* Ag5In2Ga2 (C2/m): r2SCAN meta-GGA interband ε2 at 0.5 eV 89, interband ε2 at 0.75 eV 67, interband ε2 at 1 eV 48, interband ε2 at 1.25 eV 34, interband ε2 at 1.5 eV 31, interband ε2 at 2 eV 22
* LaYMn4Si4 (P4/mmm): r2SCAN meta-GGA net magnetic moment μ 0.0 Bohr magnetons per atom